DFT-PBEsol predicts that ZrCoNi$_2$Al$_4$ (space group #123) has a volume per atom of 13 Å^3/atom.
RPA@r2SCAN gives infinite-layer SrCuO2 (space group P4/mmm) a ΔE$_f$ of -1.9 eV per atom.
DFT-HSE06 predicts that AuPd$_2$CoSn$_2$ (space group #156) has a wavenumber of the lowest-lying optical phonon at the Brillouin zone centre (negative if imaginary) of 71.89 cm⁻¹.
MACE-MPA-0 (machine-learned potential) gives In2AlSb3 (space group I4/mmm) (+3% uniaxial strain along [110]) a volume per atom of 28 Å^3/atom.
DFT-PBEsol gives CaPdCu (space group #74) an electronic density of states near the Fermi level (within about 0.2 eV) of 0.299 states/eV per atom, a VRH shear modulus G of 40.45 GPa, a Young's modulus E in the Hill approximation of 106.1 GPa, an isotropic Poisson ratio (VRH) of 0.312, a longitudinal wave speed c$_L$ in a polycrystal of 4.686 km/s and a transverse sound velocity v$_t$ of the polycrystalline aggregate of 2.450 km/s.
rigid-ion Morse (force field) predicts that SnSi$_2$O$_6$ (space group #21) (P2 order with 67% unlike pairs) (remark: doubtful: a label or description may not fit the structure that was computed) has a ΔE relative to the C222 ordered structure (67% unlike pairs) of 15.92 meV atom⁻¹.
DFT-HSE06 predicts that MgGeS$_3$ (space group #62) has a calculated minimum vertical band gap of 1.136 eV and a median photon energy of the optical transitions of 4.109 eV.
r2SCAN+rVV10 gives Bi$_9$Se$_4$S$_2$ (space group #2) (remark: doubtful: it includes the strain energy of another functional's geometry) a ΔE$_f$ of -0.2 eV per atom.